DFT results

A Ga atom (neighbours O at 1.82, 1.86, 1.87 and 1.87 Å; nearest metal Ga at 2.85 Å; 4.71 Å from the defect) at an O vacancy (charge +1; the missing O was bonded to 1 In, 1 Ga and 1 Zn; nearest metals Zn at 1.9 Å, In at 2.1 Å, Ga at 2.1 Å, Ga at 3.1 Å and Zn at 3.7 Å) in amorphous InGaZnO4 with a low mass density of 4.75 g cm⁻³ was studied in DFT (r2SCAN) (remark: not checked against measurements; a learned potential made the glass; this method's Ga and In couplings were 30 to 70% too small in two measured radicals; the isotropic part lacks core polarization; this form is never the stable one in HSE06), where its isotropic component of the ⁶⁹Ga hyperfine coupling tensor equals 46.3 MHz, its ⁶⁹Ga hyperfine tensor eigenvalue closest to zero equals 42.9 MHz, its ⁶⁹Ga hyperfine coupling A_yy (intermediate-magnitude principal value) equals 43.3 MHz and its ⁶⁹Ga hyperfine tensor eigenvalue of greatest magnitude equals 52.8 MHz.
The etch step (*O)3SiF + CF4(g) → (*O)2SiF2 + *OCF3 (CF4 breaking the Si-O back bond) on amorphous SiO2 surface with a coverage of 4.1 OH/nm² (at the Si atom initially bonded to one F (1.56 Å) and three O (1.61, 1.62, 1.63 Å), 1.63 Å bond cleaved, 1.45 nm² surface cell) was studied in RPBE//r2SCAN+rVV10 (remark: r2SCAN+rVV10 missed its lab check on barriers; one patch of a glass that a learned potential made; one site of one small amorphous model; the surface is metastable, as it has a lower form), where its activation energy E_a with respect to the adsorbed reactant state equals 3.27 eV, its saddle-point energy relative to the separated-reactant asymptote equals 3.32 eV, its reverse barrier equals 4.42 eV and its largest energy rise from any state to a later one on the reaction profile (overall barrier) equals 3.32 eV.